First-principles data

crystal, symmetry, system, functional, average binding energy per Li atom [eV], mean deinsertion voltage from the starting composition to the Li-free host [V], (V_filled − V_empty)/V_empty for Li insertion [%], energy above the convex hull of competing phases for the host emptied of all lithium [meV per atom], energy per unit mass of cathode active material vs. Li [Wh/kg]
CoLi2O2, P-3m1, element: Li, r²SCAN+U, 3.05, 3.05, 36.0, 188, 1562